| formula | case | method | remark | minimum bond distance r_min(Ti–N) [angstrom] | distance from Ti to its farthest bonded N neighbor [angstrom] | titanium–silicon bond distance to the adsorbate [angstrom] |
|---|---|---|---|---|---|---|
| clean TiN(100) surface | surface Ti atom (bonded to 5 N, and to Si of the adsorbate; 0.1 Å below the adsorbate-free surface's top heavy atom) beside intact adsorbed Si2Cl6, 0.86 nm⁻² coverage | r²SCAN+rVV10 | partly dissociated, with a bond stretched by over 18% | 2.05 | 2.22 | 2.70 |